Computed values

clean (0001) surface of β-Si3N4, surface N atom (bonded to 2 Si, and to C of the adsorbate; 0.3 Å below the adsorbate-free surface's top heavy atom; one of 2 alike) beside reacted hexafluoroacetylacetone (enol) (split into C5HF6O2 (on N and Si) and H (on N)), surface coverage 0.67 nm⁻² | HSE06 ΔSCF on r2SCAN+rVV10 geometries (remark: its lab check passed, but had no case like this; the surface is metastable, as it has a lower form; other products may be lower) | N 1s BE (vs. E_vac of the adsorbate-free surface, one-point calibration to experiment) 403.31 eV | N 1s CLS relative to the substrate component 0.65 eV
4H-SiC in P63mc, Ge on Si's site next to P on Si's site, 4H polytype, charge +1, on the Si site with 4 C at 1.89 to 1.90 Å and the Si site with 4 C at 1.88 to 1.89 Å | DFT-r2SCAN (remark: such values missed their lab check) | initial-state E_B(defective) − E_B(pristine) for Si 2p, averaged over 2 atoms 3.4 Å from the defect center 0.49 eV | initial-state E_B(defective) − E_B(pristine) for Si 2p, averaged over 2 atoms 4.1 Å from the defect center 0.47 eV | ΔE_B(Si 2p) w.r.t. perfect bulk (initial-state approx., 1 atom, 4.6 Å from defect center) 0.44 eV
indium zinc oxide (amorphous, 2 In per 1 Zn), In atom (bonded to 5 O; 2.68 Å from the defect) at interstitial H (charge +1; as a hydroxyl; nearest metals Zn at 2.3 Å, Zn at 2.4 Å, In at 2.7 Å, Zn at 2.9 Å and In at 2.9 Å) | LAK on r2SCAN geometries (remark: such values missed their lab check, which had only other elements; a learned potential made the glass) | ¹¹⁵In nuclear quadrupole coupling constant (C_Q) 117 MHz
argutite (GeO2), Cu_Ge, N↑ − N↓ equivalent to 3 μB at q = 0 and 2 μB at q = -1 | DFT-HSE06 | configuration-coordinate difference ΔQ between the q = 0 and q = -1 equilibrium geometries 2.10 amu^½ Å | max. atomic displacement, 0/-1 0.17 Å
α-Ga2O3 in R-3c, C on O's site, charge -1, 1 unpaired electron, no free-carrier scattering, 1e20 defects/cm³, averaged over directions | PBEsol (partly with r2SCAN force constants) + T-matrix and Boltzmann transport (remark: the same calculation in r2SCAN missed its lab check on dopants that give free carriers; the defect's scattering is probably a little low; leaves out scattering by the defect's spin or reorientation; the change in the bonds probably reaches beyond the atoms calculated) | lattice thermal conductivity κ_L at 200 K 23.8 W/mK | lattice thermal conductivity κ_L at 400 K 10.5 W/mK | lattice thermal conductivity κ_L at 600 K 6.89 W/mK
rutile SnO2, Y_Sn | DFT-HSE06 | off-center displacement of Y (charge state +1) 0.32 Å
clean α-Al2O3(1-102) surface, O atom (bonded to H and C, and to Al of the surface; donating 2 H bonds to O) of intact adsorbed acetylacetone (enol), surface coverage 0.82 nm⁻² | HSE06 ΔSCF on r2SCAN+rVV10 geometries (remark: not checked against measurements; at best metastable, as a reacted form is lower) | ΔE_B(O 1s) relative to O bonded to H and C in the free Hacac molecule 1.31 eV
GaN in P63mc, ordered Si-for-Ga substitution (1 per 8 Ga sites), WZ structure, P3m1 Ga7SiN8 cell, charge state q = 0, tension ∥ [0001], other σ_ij = 0 | DFT-r2SCAN | volume change at 1% tensile strain 0.5 % | volume change at 2.5% tensile strain 1.3 % | volume change at 5% tensile strain 2.8 % | volume change at 7.5% tensile strain 4.3 % | volume change at 10% tensile strain 6.0 % | volume change at 11.9% tensile strain 7.4 %
diamond-cubic Ge in Fd-3m, interstitial Zn, at the measured lattice, charge +1, spin 1/2, about Td symmetry, nucleus: Ge with 4 Ge at 2.44 to 2.45 Å, 8.5 Å from the atom with the most spin, mean of 12 alike | DD-PBE0 on HSE06 geometries (remark: probably depends on the cell's size) | Voronoi spin population of the atom 0.004 electrons
5-fold site on the CrF3(01-12) surface, reaction Cr* + 3 F* + HCl(g) → Cr vacancy + CrF2Cl(g) + HF(g) at a top Cr atom (originally bonded to 5 F), 1.27 nm² supercell | RPBE//r2SCAN+rVV10 (remark: r2SCAN+rVV10 missed its lab check on which materials etch; includes a rearrangement of the surface) | overall ΔE per removed atom 2.97 eV
Si0.5Ge0.5(100)-(2×1) with one H on each dimer atom, then O added at 6.5 per nm², recoil ejection of O from the surface, T = 0 K, cell area A = 1.22 nm², E_recoil = 12.02 eV, outward and ⊥ surface, O bound to 2 substrate Si atoms, height −1.21 Å relative to the topmost atom, single trajectory | r2SCAN molecular dynamics | atomic-sphere magnetic moment of the O at t = 4.59 fs 0.00 μ_B | atomic-sphere magnetic moment of the O at t = 9.86 fs 0.00 μ_B | atomic-sphere magnetic moment of the O at t = 15.27 fs 0.48 μ_B | atomic-sphere magnetic moment of the O at t = 23.46 fs 1.05 μ_B | atomic-sphere magnetic moment of the O at t = 34.49 fs 1.13 μ_B | atomic-sphere magnetic moment of the O at t = 50.24 fs 1.24 μ_B
amorphous Ga-Zn oxide (Ga:Zn = 1:5), O atom (neighbours Zn at 1.95 Å (which has 3 O), Zn at 1.97 Å (4 O), Zn at 2.02 Å (4 O), Zn at 2.02 Å (4 O); 2.99 Å from the defect) at an O vacancy (charge 0; the missing O was bonded to 2 Ga and 1 Zn; nearest metals Ga at 1.5 Å, Ga at 1.5 Å, Zn at 2.1 Å, Zn at 3.0 Å and Zn at 3.4 Å), 1 eV broadening, energy scale calibrated to ZnO's measured peak | LAK with a full core hole on r2SCAN geometries (remark: not checked against measurements; a learned potential made the glass) | O K-edge XAS peak cross-section (1st of 3 peaks) 0.92 Mb | absolute height of the 2nd of 3 peaks in the oxygen K-edge absorption spectrum 0.83 Mb | oxygen K-edge X-ray absorption cross section at peak 3 of 3 0.48 Mb
cubic Sc2O3 in Ia-3, Mg on Sc's site next to N on O's site, charge +1, C1 symmetry, local vibrational mode: the only one, mainly a stretch of O-N | PBEsol at r2SCAN's lattice (remark: its lab check passed, but had no case like this) | wave number within the harmonic approximation 1001 cm⁻¹
TaN(001)–amorphous Al2O3–TaN(001) junction with O added at an areal density of 4.8 nm⁻², Ta atom (bonded to 1 O at 1.77 Å and 5 N at 2.12 to 2.38 Å; bonded to the added O; in the electrode's outer plane) at interstitial O (2.0 Å into the amorphous Al2O3 from the electrode's outer plane) in a stack | PBEsol ΔSCF on r2SCAN geometries (remark: atoms' shifts narrowly missed their lab check; one small model of the interface; the stack has a lower, rebuilt form; includes a wider rearrangement of the stack; atoms move off their sites) | Ta 4f binding energy relative to gas-phase TaF5 (solid referenced to the Fermi level, gas to the vacuum level) -10.63 eV | shift in the tantalum 4f binding energy from its average in the interior of the electrode in the structure without the defect 0.65 eV | initial-state Ta 4f CLS vs. the mean electrode-interior line without the defect 0.33 eV | final-state contribution to the Ta 4f core-level shift relative to the mean line inside the electrode without the defect 0.32 eV
gaseous MoO(NMe2), name: (dimethylamido)oxomolybdenum | binary-encounter-Bethe (BEB) theory on G0W0 levels//ωB97X-D3(BJ) (remark: not checked against measurements) | ⟨σ_ion v⟩ for Maxwellian electrons at kT_e = 2 eV 8.6e-16 m³/s | ⟨σ_ion v⟩ for Maxwellian electrons at kT_e = 3 eV 5.1e-15 m³/s | ⟨σ_ion v⟩ for Maxwellian electrons at kT_e = 5 eV 2.6e-14 m³/s | ⟨σ_ion v⟩ for Maxwellian electrons at kT_e = 10 eV 1.2e-13 m³/s
α-cristobalite SiO2(101) with 4.9 single silanols per nm², band of the O-H stretch of hydrogen-bonded OH bonded to Si (the higher in wavenumber of 2 such; one mode per cell) at the reacting site after the step Hf-O-H* + AlMe3 → Hf-O-AlMe2* + CH4 (earlier: HfCl4 binds at O-H and loses Cl as HCl, then H2O replaces the grafted group's Cl with OH, releasing HCl (three times)), 1.6 nm² cell | rev-vdW-DF2 (remark: not checked against measurements; the product may have lower forms) | surface-normal component of the infrared intensity per cell 130 km/mol
clean (-111)-oriented monoclinic ZrO2 surface, C atom (bonded to H and 2 C; one of 4 alike) of intact adsorbed MgCp2, surface coverage 0.75 nm⁻² | r2SCAN ΔSCF on r2SCAN+rVV10 geometries (remark: not checked against measurements; partly dissociated, with a bond stretched by over 18%) | carbon 1s core-electron binding energy shift (ΔCEBE) relative to the C site bonded to H, 2 C and Mg in a free magnesocene molecule -0.91 eV | initial-state C 1s core-level binding-energy shift (reference: C bonded to H, 2 C and Mg in gaseous MgCp2) 0.51 eV | ΔE_FS(C 1s) relative to C bonded to H, 2 C and Mg in gaseous Mg(C5H5)2 -1.42 eV
CH3NCH2 adsorbed on Si-terminated Mo3Si(110) precovered with 11.8 O per nm², 1.35 nm² cell | rev-vdW-DF2 (remark: this method missed its lab check on clean surfaces; the surface itself rearranges; the layer rearranges into a higher form than its reference, and a lower one may exist; the layer has a lower arrangement that the search missed) | E_ad (negative = bound) -2.35 eV
ZrHfO4 in Pc, nearest-neighbor W_Hf–Sr_Hf pair, polar o-phase, alternating Hf and Zr (001) layers, charge state -2, total spin S = 1, near-C1 point symmetry | r2SCAN on HSE06 geometries | total spin population on the Hf atoms 0.02 electrons | total spin population on the O atoms 0.43 electrons | total spin population on the Sr atoms 0.00 electrons | total spin population on the W atoms 1.46 electrons | total spin population on the Zr atoms 0.08 electrons
Ni(111) clean surface, reaction NH3 → NH2* + H* (dissociative adsorption), 0.83 nm² supercell | r2SCAN+rVV10 (remark: not checked against measurements) | adsorption energy of the reactant before it reacts (negative values mean binding) -1.05 eV | overall reaction energy, from the separated reactants to the product -1.06 eV
cubic diamond (C), nearest-neighbor v_C–Be_C pair, N↑ − N↓ equivalent to 1 μB at q = +1 and 0 μB at q = 0 | DD-r2SCAN + one-dimensional multiphonon theory with HSE06 coupling (remark: such values missed their lab check badly, and real capture can be far faster) | direct MPE hole capture cross section at 300 K (initial charge 0) 6.5e-17 cm²
the reaction AlCl3* → AlCl2* + Cl* on Al-terminated γ-TiAl(110) precovered with 3.7 CH3CH(CH3)O per nm², 1.37 nm² cell | harmonic transition-state theory on rev-vdW-DF2 (remark: this method missed its lab check on clean surfaces' barriers; the layer rearranges into a higher form than its reference, and a lower one may exist; the search may have missed a lower arrangement of the layer; any barrier to entering the layer is left out; no saddle, as the path falls straight to the products; may be too fast, as any rise to the separated fragments isn't counted) | log10 of the reactive sticking coefficient at 300 °C, neglecting site blocking by the layer 0.0
amorphous oxide with a metal composition of In:Ga:Zn = 1:3:2, O atom (bonded to 1 In and 3 Zn; to 1 In and 2 Zn without the defect; 2.97 Å from the defect) at interstitial H (charge -1; as a hydroxyl; nearest metals Ga at 2.4 Å, Ga at 2.7 Å, Ga at 2.7 Å, In at 2.7 Å and In at 2.8 Å) | HSE06 on r2SCAN geometries (remark: such values missed their lab check; a learned potential made the glass; metals trap two of the electrons, and in HSE06 such forms are almost never as stable as charge +1) | C_Q(¹⁷O) -2.61 MHz
HfSiO4 in I41/amd, Al on Si's site next to Si on Hf's site, charge 0, spin 1/2, about C1 symmetry | PBEsol on HSE06 geometries (remark: a lower, rearranged state exists) | total spin population on the Al atoms 0.00 electrons | total spin population on the Hf atoms 0.00 electrons | total spin population on the O atoms 1.00 electrons | total spin population on the Si atoms -0.01 electrons
SiH3Cl(ad) → SiH3(ad) + Cl(ad) on Ni/Si-terminated NiSi(111) precovered with CH2CHCH2 at 1.7 × 10¹⁴ cm⁻², supercell area of 1.16 nm² | r2SCAN+rVV10//rev-vdW-DF2 (remark: the same calculation in rev-vdW-DF2 missed its lab check on clean surfaces' barriers; the clean surface was searched harder than the layer; it binds differently on the clean surface) | change in apparent activation energy relative to the clean surface, both measured from the gas phase -0.51 eV
reduced-density amorphous InGaZnO4 (ρ = 5.24 g cm⁻³), O atom (neighbours Ga at 1.82 Å (which has 4 O), Ga at 1.91 Å (4 O), Ga at 1.92 Å (4 O); 1.84 Å from the defect) at an O vacancy (charge +2; the missing O was bonded to 1 In and 2 Ga; nearest metals Ga at 1.9 Å, Ga at 2.2 Å, In at 2.7 Å, Ga at 3.2 Å and Zn at 3.5 Å), 1 eV broadening applied, energy calibrant: measured ZnO peak | LAK with a full core hole on r2SCAN geometries (remark: not checked against measurements; a learned potential made the glass) | O K-edge XAS peak cross-section (1st of 4 peaks) 0.86 Mb | absolute height of the 2nd of 4 peaks in the oxygen K-edge absorption spectrum 0.77 Mb | oxygen K-edge X-ray absorption cross section at peak 3 of 4 0.84 Mb | σ_peak (O K-edge, peak 4 of 4) 0.62 Mb
zircon-type ZrSiO4, nearest-neighbor P_Si–N_O pair, charge +1, spin 1/2, about Cs symmetry, nucleus: O with 1 P at 1.54 Å and 2 Zr at 2.24 to 2.37 Å, 2.65 Å from the atom with the most spin, mean of 2 alike | DFT-HSE06 | ¹⁷O hyperfine coupling (A_xx + A_yy + A_zz)/3 -3.08 MHz | uniaxial hyperfine constant b of the oxygen-17 nucleus (A∥ = a + 2b) -5.42 MHz | ¹⁷O nuclear quadrupole coupling e²Qq/h -5.33 MHz | quadrupole asymmetry parameter 0.41 | Voronoi spin population of the atom 0.027 electrons | site-projected net spin of s character (PAW sphere) 0.001 electrons
hydroxylated (0001) surface of wurtzite ZnO with 5.6 bridging OH groups per nm², Cl atom (bonded to 2 Zn of the surface) of reacted TaCl5 (split into Cl4Ta (on O and Zn) and Cl (on Zn)), surface coverage 0.92 nm⁻² | HSE06 ΔSCF on r2SCAN+rVV10 geometries (remark: not checked against measurements; the slab has an unscreened polarization field; other products may be lower) | ΔBE Cl 2p3/2 vs. gaseous TaCl5 reference averaged over 5 Cl atoms bonded to Ta -4.60 eV
ZnF2 in its bulk form in P42/mnm, etch reaction ZnF2(s) + 2 PMe3(g) → ZnF2(PMe3)2(g) | ωB97M-V//r2SCAN+rVV10 (remark: only r2SCAN+rVV10 has a lab check's verdict) | overall ΔE per removed atom 0.89 eV
Ti occupying one Zr lattice site in an orthorhombic-phase Hf0.5Zr0.5O2 stack with TiN(111) top and bottom electrodes and excess O at an areal density of 5.6 nm⁻², 3.0 Å off the electrode's outermost plane at interface 2, site: 6 O, 6.3×10¹³ per cm² | DFT-r2SCAN (remark: one site in one model) | Bader charge transfer from defect to electrode, in electrons gained by the electrode -0.39 | shortest interatomic distance from the Ti atom to a bonded neighbor, O 1.900 Å | Bader partial charge of Ti 1.99 e
clean Cu(100) surface, one impact of a neutral 25 eV Ar atom, normal incidence, impact line 0.95 Å from one top Cu atom and 1.75 Å from another top Cu atom, slab at 0 K, at peak force on the projectile | RPBE on r2SCAN geometries (remark: not checked against measurements; one trajectory, not a mean) | PE vs. resting slab + distant projectile 13.10 eV
cristobalite-like GeSe2 in I-42d, B_Se | DD-RSH-CAM (remark: a charge may not be stable) | zero-phonon line for hole capture in charge state -2 2.27 eV | lattice relaxation energy for hole capture by the -2 charge state 0.57 eV | E_em (radiative h⁺ capture, initial charge -2) 1.69 eV | photoluminescence linewidth at 300 K for recombination of a valence-band hole with the defect in charge state -2 0.41 eV